DFT results

monoclinic Mg1 Rb1 Sb1 Se3 in P2_1/m, no. 11 by r²SCAN+rVV10 => quadrupole coupling size (Mg) 2.61 MHz, highest NQR line (Mg) 0.784 MHz, field gradient Vzz (Sb) -14.0 ×10²¹ V/m², field gradient's asymmetry (Sb) 0.03, quadrupole coupling size (Sb) 183 MHz, highest NQR line (Sb) 55.0 MHz
hexagonal C2 Ga1 Mg1 Mn4 in P-6m2, no. 187 by r²SCAN => quadrupole coupling size (Ga) 40.9 MHz, highest NQR line (Ga) 20.5 MHz, field gradient Vzz (C) 0.47 ×10²¹ V/m², field gradient's asymmetry (C) 0.00
tetragonal B2 Co5 Mg2 Ti1 in P4/mbm, no. 127 by r²SCAN => quadrupole coupling size (Ti) 12.0 MHz, highest NQR line (Ti) 2.57 MHz, field gradient Vzz (B) 0.20 ×10²¹ V/m², field gradient's asymmetry (B) 0.98, quadrupole coupling size (B) 0.196 MHz, highest NQR line (B) 0.112 MHz
tetragonal Mn1 Ni1 Rh6 in P4/mmm, no. 123 by r²SCAN => quadrupole coupling size (Ni) 2.20 MHz, highest NQR line (Ni) 1.10 MHz
orthorhombic Co2 Ga1 Nb2 in Immm, no. 71 by r²SCAN => quadrupole coupling size (Co) 31.1 MHz, highest NQR line (Co) 6.27 MHz, field gradient Vzz (Ga) 7.82 ×10²¹ V/m², field gradient's asymmetry (Ga) 0.72, quadrupole coupling size (Ga) 32.3 MHz, highest NQR line (Ga) 17.5 MHz
tetragonal H2 Hf2 Pd1 in I4/mmm, no. 139 by r²SCAN => quadrupole coupling size (H) 0.0045 MHz, highest NQR line (H) 0.0034 MHz
rhombohedral La2 Pd9 Sr1 in R-3m, no. 166 by r²SCAN => quadrupole coupling size (La) 14.9 MHz, highest NQR line (La) 3.19 MHz
tetragonal Hf2 Sc1 Zr5 in I4/mmm, no. 139 by r²SCAN => quadrupole coupling size (Hf) 371 MHz, highest NQR line (Hf) 74.1 MHz
orthorhombic In1 S5 Sr2 Ti1 in Cmc2_1, no. 36 by r²SCAN => quadrupole coupling size (Ti) 39.3 MHz, highest NQR line (Ti) 8.41 MHz
BaCuSi2O6 in I4/mmm by r²SCAN => quadrupole coupling size (Cu) 14.5 MHz, highest NQR line (Cu) 7.26 MHz, field gradient Vzz (Si) -3.14 ×10²¹ V/m², field gradient's asymmetry (Si) 0.65
monoclinic Nb1 Se4 Ti2 in C2/m, no. 12 by r²SCAN => quadrupole coupling size (Nb) 24.3 MHz, highest NQR line (Nb) 3.95 MHz
tetragonal Ga1 Ir2 La1 Si1 in I4mm, no. 107 by r²SCAN => quadrupole coupling size (Ga) 5.36 MHz, highest NQR line (Ga) 2.68 MHz, field gradient Vzz (Si) 2.00 ×10²¹ V/m², field gradient's asymmetry (Si) 0.00
orthorhombic Ge1 In1 Pt2 in Pbcm, no. 57 by r²SCAN => quadrupole coupling size (Ge) 29.3 MHz, highest NQR line (Ge) 4.67 MHz
Ag2NiGaF7 in Imma by r²SCAN+U => quadrupole coupling size (Ga) 5.70 MHz, highest NQR line (Ga) 2.90 MHz
monoclinic As2 Ge1 La6 Se3 in C2/m, no. 12 by r²SCAN+rVV10 => quadrupole coupling size (As) 9.99 MHz, highest NQR line (As) 5.09 MHz
orthorhombic Al1 Ca1 Pd1 in Imma, no. 74 by r²SCAN => quadrupole coupling size (Pd) 91.9 MHz, highest NQR line (Pd) 24.8 MHz, field gradient Vzz (Al) 0.45 ×10²¹ V/m², field gradient's asymmetry (Al) 0.93, quadrupole coupling size (Al) 1.61 MHz, highest NQR line (Al) 0.431 MHz
trigonal Ge1 Ru1 V1 in P-3m1, no. 164 by r²SCAN => quadrupole coupling size (Ge) 3.27 MHz, highest NQR line (Ge) 0.544 MHz
tetragonal Au1 Ga1 Zr4 in P4/mcc, no. 124 by r²SCAN => quadrupole coupling size (Ga) 30.2 MHz, highest NQR line (Ga) 15.1 MHz
tetragonal Ga1 Si1 Zr4 in P4/mcc, no. 124 by r²SCAN => quadrupole coupling size (Ga) 27.8 MHz, highest NQR line (Ga) 13.9 MHz, field gradient Vzz (Si) 4.86 ×10²¹ V/m², field gradient's asymmetry (Si) 0.00
orthorhombic Bi1 Sb1 Te1 in Pnma, no. 62 by r²SCAN+rVV10 => quadrupole coupling size (Sb) 164 MHz, highest NQR line (Sb) 49.1 MHz, field gradient Vzz (Te) -33.0 ×10²¹ V/m², field gradient's asymmetry (Te) 0.08
Ag2HgSiSe3S in Cm by r²SCAN+rVV10 => quadrupole coupling size (S) 16.3 MHz, highest NQR line (S) 8.32 MHz
tetragonal B1 C1 La1 Ni1 in P4/nmm, no. 129 by r²SCAN => quadrupole coupling size (Ni) 2.99 MHz, highest NQR line (Ni) 1.50 MHz, field gradient Vzz (B) -1.78 ×10²¹ V/m², field gradient's asymmetry (B) 0.00, quadrupole coupling size (B) 1.74 MHz, highest NQR line (B) 0.872 MHz
YbMnO4 in I41/amd by r²SCAN+U => quadrupole coupling size (O) 4.89 MHz, highest NQR line (O) 1.45 MHz
tetragonal Mg4 Pd1 Rh3 in I4/mmm, no. 139 by r²SCAN => quadrupole coupling size (Pd) 10.8 MHz, highest NQR line (Pd) 3.23 MHz
Sr2MgRh2 in Immm by r²SCAN => quadrupole coupling size (Mg) 12.5 MHz, highest NQR line (Mg) 3.54 MHz, field gradient Vzz (Rh) -6.99 ×10²¹ V/m², field gradient's asymmetry (Rh) 0.01
monoclinic C22H18Br2N2O8 in C2/m, no. 12 by r²SCAN+rVV10 => quadrupole coupling size (Br) 555 MHz, highest NQR line (Br) 278 MHz
rhombohedral In1 Li4 S8 Sc3 in R-3m, no. 166 by r²SCAN => quadrupole coupling size (In) 4.47 MHz, highest NQR line (In) 0.744 MHz
tetragonal Cu1 Sr2 Zn7 in P-4m2, no. 115 by r²SCAN => quadrupole coupling size (Cu) 17.5 MHz, highest NQR line (Cu) 8.77 MHz
Ca3ZnGe5O14 in P321 by r²SCAN => quadrupole coupling size (Zn) 7.38 MHz, highest NQR line (Zn) 2.21 MHz
rhombohedral Bi1 Pd2 Sr1 in R-3m, no. 166 by r²SCAN+rVV10 => quadrupole coupling size (Pd) 137 MHz, highest NQR line (Pd) 41.1 MHz, field gradient Vzz (Bi) -2.15 ×10²¹ V/m², field gradient's asymmetry (Bi) 0.00, quadrupole coupling size (Bi) 21.9 MHz, highest NQR line (Bi) 3.65 MHz
monoclinic Ba2 Mg3 Zn2 in C2/m, no. 12 by r²SCAN => quadrupole coupling size (Zn) 6.61 MHz, highest NQR line (Zn) 1.94 MHz
PbFCl-type calcium hydride chloride by r²SCAN => quadrupole coupling size (H) 0.0014 MHz, highest NQR line (H) 0.001 MHz, field gradient Vzz (Cl) -1.82 ×10²¹ V/m², field gradient's asymmetry (Cl) 0.00, quadrupole coupling size (Cl) 3.60 MHz, highest NQR line (Cl) 1.80 MHz